Computed values

1. hexagonal GaN, Fe_Ga-Cd_Ga complex, charge 0, spin 2, about C1 symmetry, nucleus: Ga with 4 N at 1.93 to 1.98 Å, 3.18 Å from the atom with the most spin: r2SCAN on HSE06 geometries (remark: the isotropic part lacks core polarization; in a test radical the isotropic part was over 25% off the all-electron value) ⁶⁹Ga isotropic hyperfine coupling 13.8 MHz, axial hyperfine coupling constant b of ⁶⁹Ga (with A∥ = a + 2b) 1.57 MHz